Simulation summary

tetragonal Y2BiO2(001) contact on cubic BaO(100) / r2SCAN+rVV10 with HSE06 band edges (remark: this method failed a lab check: a barrier's change between two metals on one substrate) / n-type Schottky barrier: -0.110 eV / p-type Schottky barrier: 3.34 eV
single-layer phosphorene contacted by Mo(111) / r2SCAN+rVV10 with HSE06 band edges (remark: the sheet didn't stay whole; this method failed a lab check: a barrier's change between two contacts, against spectra) / n-type Schottky barrier: 0.802 eV / p-type Schottky barrier: 0.715 eV
Im-3m Na(100) on P63/mmc BaNiO3(11-20) / r2SCAN+rVV10 with HSE06 band edges (remark: this method failed a lab check: a barrier's change between two metals on one substrate) / n-type Schottky barrier: 0.420 eV / p-type Schottky barrier: 2.78 eV
single-layer antimonene contacted by Fe(110) / r2SCAN+rVV10 with HSE06 band edges (remark: this method failed a lab check: a barrier's change between two contacts, against spectra) / n-type Schottky barrier: 0.799 eV / p-type Schottky barrier: 0.670 eV
Ni(001) on Zr-ended CaZrO3(010) (orthorhombic perovskite structure) / r2SCAN+rVV10 with HSE06 band edges / n-type Schottky barrier: 2.44 eV
trigonal ZrTe2(0001) contact on tetragonal BaTiO3(100) / r2SCAN+rVV10 with HSE06 band edges (remark: this method failed a lab check: a barrier's change between two metals on one substrate) / n-type Schottky barrier: 2.63 eV / p-type Schottky barrier: 0.651 eV
fcc Cu(110) contact on orthorhombic Sc2S3(001) / r2SCAN+rVV10 with HSE06 band edges (remark: this method failed a lab check: a barrier's change between two metals on one substrate) / n-type Schottky barrier: 0.237 eV / p-type Schottky barrier: 1.69 eV
monolayer PdSe2 on Cu(110) / r2SCAN+rVV10 with HSE06 band edges (remark: the sheet didn't stay whole; this method failed a lab check: a barrier's change between two contacts, against spectra) / n-type Schottky barrier: 0.854 eV / p-type Schottky barrier: 1.39 eV
hexagonal Mo2GaC(0001) contact on tetragonal MgF2(101), lattice match 4 / r2SCAN+rVV10 with HSE06 band edges (remark: this method failed a lab check: a barrier's change between two metals on one substrate) / n-type Schottky barrier: 3.08 eV / p-type Schottky barrier: 6.55 eV
B32 LiGa(110) contact on orthorhombic Sc2Te3(001) / r2SCAN+rVV10 with HSE06 band edges (remark: this method failed a lab check: a barrier's change between two metals on one substrate) / n-type Schottky barrier: 0.170 eV / p-type Schottky barrier: 0.158 eV
a-Nb0.7Hf0.3O2.35/4H-SiC / r2SCAN with hybrid band edges (remark: a learned potential made the glass; this method failed a lab check: barrier for electrons) / conduction-band offset (Nb0.7Hf0.3O2.35 minus 4H-SiC): 0.0710 eV
H-phase Ti2AlN(0001) contact on hexagonal BeO(10-10) / r2SCAN+rVV10 with HSE06 band edges (remark: this method failed a lab check: a barrier's change between two metals on one substrate) / n-type Schottky barrier: 4.47 eV / p-type Schottky barrier: 5.13 eV